Simulation summary

Au5Ag2Al (No. 55), (100) surface plane, 14.0 Å thick film / DFT (r2SCAN) (remark: doubtful: it includes the strain energy of another functional's geometry) / surface formation energy 0.98 J/m2
RbAg3Te2 (No. 12), (110) surface plane, 13.0 Å thick film / hybrid DFT (HSE06) (remark: doubtful: it includes the strain energy of another functional's geometry) / surface formation energy 0.23 J/m2
LuWO4 (No. 13), (010) surface plane, 11.0 Å thick film / DFT-PBEsol / surface formation energy 0.79 J/m2
Ba2SrMg (P4/mmm), (110) surface, 12.2 Å film / DFT (r2SCAN) / surface formation energy 0.38 J/m2
Co2Pt (No. 62), (100) surface plane, 7.7 Å thick film / DFT (LDA) (remark: doubtful: it includes the strain energy of another functional's geometry) / surface formation energy 3.02 J/m2
WMo3 (No. 225), (110) surface plane, 4.4 Å thick film / MS1 (remark: doubtful: it includes the strain energy of another functional's geometry) / surface formation energy 3.04 J/m2
Mg2RhAu (P4/mmm), (110) surface, 13.7 Å film / DFT (r2SCAN) / surface formation energy 1.30 J/m2
SrMgLaIn (F-43m), (110) surface, 5.6 Å film / PET-OMAD-S (machine-learned potential) / surface formation energy 0.50 J/m2
Pt2Ni5Ga2 (No. 12), (100) surface plane, 10.5 Å thick film / hybrid DFT (HSE06) (remark: doubtful: it includes the strain energy of another functional's geometry) / surface formation energy 2.09 J/m2
ScHfCo2 (P4/mmm), (110) surface, 6.6 Å film / DFT (r2SCAN) / surface formation energy 2.14 J/m2
LaYPd2In4 (No. 38), (010) surface plane, 11.4 Å thick film / DFT-PBEsol / surface formation energy 1.16 J/m2
Fe7Ni3 (No. 12), (100) surface plane, 12.6 Å thick film / DFT-PBEsol / surface formation energy 2.75 J/m2
copper(II) tantalate (CuTa2O6) (No. 2), (001) surface plane, 11.9 Å thick film / DFT (r2SCAN) (remark: not the ground state) / surface formation energy 1.40 J/m2
Zr4AuAg (No. 123), (110) surface plane, 9.2 Å thick film / DFT (r2SCAN) / surface formation energy 1.83 J/m2
RhPd5 (P4/mmm), (101) surface, 8.0 Å film / AM05 (remark: doubtful: it includes the strain energy of another functional's geometry) / surface formation energy 2.11 J/m2
Nb2Mn3Al (P63/mmc), (10-10) surface, 8.3 Å film / SevenNet-0 (machine-learned potential) / surface formation energy 2.34 J/m2
strontium disulfide (SrS2) (No. 15), (010) surface plane, 9.0 Å thick film / DFT-PBEsol / surface formation energy 0.73 J/m2
GaAlPSb (Cm), (010) surface, 6.1 Å film / DFT-PBEsol / surface formation energy 0.62 J/m2
Ta8Ag (No. 139), (110) surface plane, 13.6 Å thick film / optB86b-vdW (remark: doubtful: it includes the strain energy of another functional's geometry) / surface formation energy 3.01 J/m2
NiCu3 (No. 166), (11-20) surface plane, 5.0 Å thick film / PET-OMat-S (machine-learned potential) / surface formation energy 1.91 J/m2
Zn3Se2Te (Cc), (010) surface, 18.4 Å film / Stillinger-Weber (force field) / surface formation energy 0.83 J/m2
LaPdSn2 (Cmcm), (100) surface, 11.2 Å film / r2SCAN+SOC (remark: doubtful: it includes the strain energy of another functional's geometry) / surface formation energy 1.00 J/m2
RbSbS2 (No. 2), (010) surface plane, 9.2 Å thick film / TM (remark: doubtful: it includes the strain energy of another functional's geometry) / surface formation energy 0.33 J/m2
Y3PtIn3Sn2 (No. 189), (10-10) surface plane, 6.5 Å thick film / hybrid DFT (HSE06) (remark: doubtful: it includes the strain energy of another functional's geometry) / surface formation energy 0.80 J/m2